Simulation summary

Within DFT (r2SCAN), orthorhombic BaInAl2Ge in Imm2, #44 is found to have a formation energy of -0.34 eV atom⁻¹.
Within revTPSS, orthorhombic Y3BiO4Se2 in Amm2, #38 is found to have a harmonic mean of the directional hole effective masses of 0.647 mₑ.
orthorhombic AlSn3Cu2 in Fmm2, #42 was studied in PET-OMat-S (machine-learned potential), where its Voigt–Reuss–Hill shear modulus equals 18.88 GPa, its polycrystalline Young's modulus (Hill) equals 51.44 GPa, its maximum phonon frequency at Γ (simulation cell) equals 170.6 cm⁻¹, its formation energy referenced to the I4/mcm phases of Al2Cu and Sn2Cu equals 64.68 meV atom⁻¹, its ν_VRH equals 0.362 and its isotropic aggregate V_P equals 3.501 km s⁻¹.
monoclinic Si2STeSe2 in Cm, #8 was studied in rVV10, where its volume equals 29.4 Å3/atom.
Within DFT (r2SCAN), NiPd3In2 in P-3m1 is found to have a ρ of 10.59 g cm⁻³, an average nearest-neighbor distance of 2.678 Å, a unit-cell parameter a of 4.477 Å, a cell length c of 5.490 Å and an average nearest-neighbor distance at the 14-coordinate Pd site of 2.935 Å.
CsRb3Ca4As2Sb2 in I4mm was studied in DFT (r2SCAN) (remark: doubtful), where its harmonic mean of the directional hole effective masses equals 3.472 mₑ.
Within DFT (r2SCAN), tetragonal SiGe13 in I-4m2, #119 is found to have a harmonic mean of the directional hole effective masses of 0.068 mₑ.
cubic PtSe2 in Fd-3m, #227 was studied in r2SCAN0, where its calculated minimum vertical band gap equals 2.303 eV.
Within rev-vdW-DF2, monoclinic Hf2ZrTi3N6 in C2/m, #12 (uniaxial [100] strain of +0.8%) is found to have a calculated bandgap energy of 0.00 eV.
Within DFT (PBEsol), AlB3As4 in R3m is found to have a near-Fermi-level density of states (DOS, window half-width ≈ 0.2 eV) of 0.086 states/eV per atom.
Within PET-OMat-S (machine-learned potential), CrB-type ScSi in Cmcm, #63 (under an applied pressure of 2.5 GPa) (remark: without LO-TO splitting) is found to have a highest optical phonon frequency at Γ of 395 cm⁻¹.
Within DFT (r2SCAN), Pd5Cd in Cmmm (remark: without LO-TO splitting) is found to have a highest optical phonon frequency at Γ of 202 cm⁻¹.
hexagonal CsZnP in P63/mmc, #194 was studied in DFT (PBEsol), where its harmonic mean of the directional hole effective masses equals 0.190 mₑ, its Voigt–Reuss–Hill shear modulus equals 26.16 GPa, its polycrystalline Young's modulus (Hill) equals 63.99 GPa, its elastic constant C11 equals 99.62 GPa and its elastic constant C12 equals 28.91 GPa.
monoclinic LiHF in C2/m, #12 was studied in DFT (r2SCAN), where its static dielectric constant equals 4.5.
Within hybrid DFT (HSE06), rhombohedral Sr2AsI in R-3m, #166 (uniaxial [1-100] strain of +1.5%) is found to have an average lateral strain of -0.365 %.
Na2HgSnS4 in I-4 was studied in rev-vdW-DF2, where its formation energy equals -0.73 eV atom⁻¹.
Within DFT (LDA), monoclinic Na2In2SeTe3 in C2, #5 is found to have an average electron effective mass of 0.17 mₑ.
trigonal V6N in P-31m, #162 was studied in DFT (r2SCAN), where its volume equals 12.4 Å3/atom.
cubic GeSi7 in P-43m, #215 (uniaxial [111] strain of +1.2%) was studied in DFT (PBEsol), where its volume equals 20.5 Å3/atom.
Within DFT (PBEsol), hexagonal BaNiO3 in P63mc, #186 (uniaxial [11-20] strain of +1.5%) is found to have an average lateral strain of -0.320 %.
monoclinic Pd4CuAuSn4 in C2/m, #12 was studied in r2SCAN+SOC (remark: doubtful: it includes the strain energy of another functional's geometry), where its formation energy referenced to the P-3m1 phases of Pd2AuSn2 and Pd2CuSn2 equals 3.483 meV atom⁻¹.
Within WC, rhombohedral TlInCl3 in R3, #146 (under biaxial strain of +1.5% in the (0001) plane) is found to have a calculated bandgap energy of 1.89 eV.
orthorhombic AgAlO2 in Pna21, #33 (uniaxial [001] strain of +4.5%) was studied in hybrid DFT (HSE06), where its calculated minimum vertical band gap equals 2.546 eV.
Within vdW-DF2, monoclinic Sc6AlGaSi4 in C2/m, #12 (under biaxial strain of +1.6% in the (001) plane) is found to have a near-Fermi-level density of states (DOS, window half-width ≈ 0.4 eV) of 0.631 states/eV per atom, an energy relative to the unstrained structure of 5.757 meV atom⁻¹ and a direction-averaged in-plane stress σ_ip (positive for tension) of 2.986 GPa.